Computed values

[HSE06+D3] Li2HgSiTe4 (I-42m): volume per atom = 28.2 Å³ per atom